Computed values

LAK on r²SCAN+rVV10 geometries predicts that substitutionally doped 2H-MoS2 (P63/mmc, Br on S, site fraction 6.25%, N_Br = 2.3×10²¹ cm⁻³) (bulk layered crystal, periodic array of neutral dopants, at the undoped r2SCAN+rVV10 lattice, no spin-orbit coupling) (remark: not checked against measurements; its carriers are neither clearly free nor bound) has a magnetic moment per dopant atom of 0.90 μB, a local magnetic moment of Br of 0.05 μB and a moment carried by the atoms neighbouring bromine of 0.96 μB.
LAK on r²SCAN geometries predicts that B-doped 3C-SiC (F-43m) with 3.7% of the C sites substituted (1.8×10²¹ cm⁻³) (periodic array of neutral dopants, at the undoped r2SCAN lattice, no spin-orbit coupling) (remark: not checked against measurements; its carriers are neither clearly free nor bound) has a magnetic moment per dopant atom of 0.77 μB, a local magnetic moment of B of 0.14 μB and a moment carried by the atoms neighbouring boron of 0.08 μB.
HSE06 on r²SCAN geometries gives hexagonal SiC (4H, P6₃mc) with 1.3×10²¹ Ga atoms/cm³ occupying 2.78% of the C positions (periodic array of neutral dopants, site beside 4 Si (hexagonal), at the undoped r2SCAN lattice, site symmetry 3m, no spin-orbit coupling) (remark: not checked against measurements; another form is close in energy, and other methods may prefer it) a magnetic moment per dopant atom of 1 μB, a local magnetic moment of Ga of 0.24 μB and a moment carried by the atoms neighbouring gallium of 0.19 μB.
HSE06 on r²SCAN+rVV10 geometries gives 2H-WSe2 (P63/mmc) with Ta on 12.5% of the W sites (2.0×10²¹ cm⁻³) (bulk layered crystal, periodic array of neutral dopants, at the undoped r2SCAN+rVV10 lattice, no spin-orbit coupling) (remark: not checked against measurements) a magnetic moment per dopant atom of 0.32 μB, a local magnetic moment of Ta of 0.06 μB and a moment carried by the atoms neighbouring tantalum of 0.01 μB.
r²SCAN on r²SCAN+rVV10 geometries gives nitrogen-doped 2H-WSe2 (P63/mmc) at a doping level of 5.0×10²⁰ atoms/cm³ (1.56% Se-site substitution) (bulk layered crystal, periodic array of neutral dopants, at the undoped r2SCAN+rVV10 lattice, no spin-orbit coupling) (remark: not checked against measurements; its carriers are neither clearly free nor bound) a magnetic moment per dopant atom of 0.74 μB, a local magnetic moment of N of 0.12 μB and a moment carried by the atoms neighbouring nitrogen of 0.05 μB.
TASK on r²SCAN geometries predicts that GaN in the P63mc structure containing 9.2×10²⁰ germanium impurities per cubic centimeter on 2.08% of the nitrogen lattice positions (periodic array of neutral dopants, at the undoped r2SCAN lattice, no spin-orbit coupling) (remark: not checked against measurements) has a magnetic moment per dopant atom of 1 μB, a local magnetic moment of Ge of 0.26 μB and a moment carried by the atoms neighbouring germanium of 0.15 μB.
HSE06 on r²SCAN geometries gives InGaZnO4 (R3m) with Ce on 25% of the Ga sites (3.1×10²¹ cm⁻³) (crystal with Ga and Zn in separate layers, periodic array of neutral dopants, at the undoped r2SCAN lattice, no spin-orbit coupling) (remark: not checked against measurements) a magnetic moment per dopant atom of 0.99 μB, a local magnetic moment of Ce of 0.74 μB and a moment carried by the atoms neighbouring cerium of -0.04 μB.
LAK on r²SCAN+rVV10 geometries predicts that substitutionally doped 2H-MoSe2 (P63/mmc, V on Mo, site fraction 12.5%, N_V = 2.0×10²¹ cm⁻³) (bulk layered crystal, periodic array of neutral dopants, at the undoped r2SCAN+rVV10 lattice, no spin-orbit coupling) (remark: not checked against measurements) has a magnetic moment per dopant atom of 0.57 μB, a local magnetic moment of V of 0.43 μB and a moment carried by the atoms neighbouring vanadium of -0.09 μB.
TASK on r²SCAN geometries gives ZnO in the P63mc structure containing 8.8×10²⁰ molybdenum impurities per cubic centimeter on 2.08% of the zinc lattice positions (periodic array of neutral dopants, at the undoped r2SCAN lattice, no spin-orbit coupling) (remark: not checked against measurements) a magnetic moment per dopant atom of 2.27 μB, a local magnetic moment of Mo of 1.90 μB and a moment carried by the atoms neighbouring molybdenum of 0.04 μB.
DFT-r2SCAN gives the P42/mnm phase of SnO2 containing 1.7×10²¹ niobium atoms per cm³ in place of 6.25% of its tin atoms (periodic array of neutral dopants, at the undoped r2SCAN lattice, no spin-orbit coupling) (remark: not checked against measurements; dopant states pin the Fermi level, so the carrier count is an estimate) a magnetic moment per dopant atom of 0.77 μB, a local magnetic moment of Nb of 0.57 μB and a moment carried by the atoms neighbouring niobium of -0.05 μB.
DFT-r2SCAN predicts that InGaZnO4 (R3m) with Nb on 6.25% of the Zn sites (7.7×10²⁰ cm⁻³) (crystal with Ga and Zn in separate layers, periodic array of neutral dopants, at the undoped r2SCAN lattice, no spin-orbit coupling) (remark: not checked against measurements; dopant states pin the Fermi level, so the carrier count is an estimate) has a magnetic moment per dopant atom of 1.48 μB, a local magnetic moment of Nb of 1.10 μB and a moment carried by the atoms neighbouring niobium of 0.03 μB.
LAK on r²SCAN geometries gives InP (F-43m) with Ge on 3.12% of the In sites (6.1×10²⁰ cm⁻³) (periodic array of neutral dopants, at the undoped r2SCAN+rVV10 lattice, no spin-orbit coupling) (remark: not checked against measurements; its carriers are neither clearly free nor bound) a magnetic moment per dopant atom of 0.75 μB, a local magnetic moment of Ge of 0.15 μB and a moment carried by the atoms neighbouring germanium of 0.22 μB.
TASK on r²SCAN+rVV10 geometries gives chlorine-doped 2H-WS2 (P63/mmc) at a doping level of 3.7×10²⁰ atoms/cm³ (1% S-site substitution) (bulk layered crystal, periodic array of neutral dopants, at the undoped r2SCAN+rVV10 lattice, no spin-orbit coupling) (remark: not checked against measurements; its carriers are neither clearly free nor bound) a magnetic moment per dopant atom of 0.90 μB, a local magnetic moment of Cl of 0.04 μB and a moment carried by the atoms neighbouring chlorine of 0.59 μB.
LAK on r²SCAN geometries gives ZnO (P63mc) with Mo on 6.25% of the Zn sites (2.6×10²¹ cm⁻³) (periodic array of neutral dopants, at the undoped r2SCAN lattice, no spin-orbit coupling) (remark: not checked against measurements) a magnetic moment per dopant atom of 3.02 μB, a local magnetic moment of Mo of 2.40 μB and a moment carried by the atoms neighbouring molybdenum of 0.21 μB.
TASK on r²SCAN geometries gives Ga-doped 3C-SiC (F-43m) with 6.25% of the C sites substituted (3.0×10²¹ cm⁻³) (periodic array of neutral dopants, at the undoped r2SCAN lattice, no spin-orbit coupling) (remark: not checked against measurements; its carriers are neither clearly free nor bound) a magnetic moment per dopant atom of 0.14 μB, a local magnetic moment of Ga of 0.03 μB and a moment carried by the atoms neighbouring gallium of 0.02 μB.
HSE06 on r²SCAN geometries gives β-Ga2O3 (C2/m) with 4.17% Nb occupancy of the Ga sublattice (N_Nb = 1.6×10²¹ cm⁻³) (periodic array of neutral dopants, site beside 6 O, at the undoped r2SCAN lattice, site symmetry m, no spin-orbit coupling) (remark: not checked against measurements; dopant states pin the Fermi level, so the carrier count is an estimate) a magnetic moment per dopant atom of 2 μB, a local magnetic moment of Nb of 1.51 μB and a moment carried by the atoms neighbouring niobium of 0.02 μB.
DFT-r2SCAN gives N-doped SiGe (F-43m, 7.3×10²⁰ cm⁻³, 3.12% of Ge sites substituted) (ordered alloy, periodic array of neutral dopants, at the undoped r2SCAN lattice, site symmetry 3m, no spin-orbit coupling) (remark: not checked against measurements) a magnetic moment per dopant atom of 1 μB, a local magnetic moment of N of 0.06 μB and a moment carried by the atoms neighbouring nitrogen of 0.24 μB.
DFT-r2SCAN gives hexagonal SiC (4H, P6₃mc) with 3.0×10²¹ N atoms/cm³ occupying 6.25% of the Si positions (periodic array of neutral dopants, site beside 4 C (quasi-cubic), at the undoped r2SCAN lattice, site symmetry m, no spin-orbit coupling) (remark: not checked against measurements; another form is close in energy, and other methods may prefer it) a magnetic moment per dopant atom of 1 μB, a local magnetic moment of N of 0.34 μB and a moment carried by the atoms neighbouring nitrogen of 0.21 μB.
LAK on r²SCAN geometries predicts that hexagonal ZnO (P63mc) with Nb substituting for 2.78% of the Zn atoms (1.2×10²¹ cm⁻³) (periodic array of neutral dopants, at the undoped r2SCAN lattice, site symmetry m, no spin-orbit coupling) (remark: not checked against measurements; another form is close in energy, and other methods may prefer it) has a magnetic moment per dopant atom of 1.89 μB, a local magnetic moment of Nb of 1.42 μB and a moment carried by the atoms neighbouring niobium of 0.10 μB.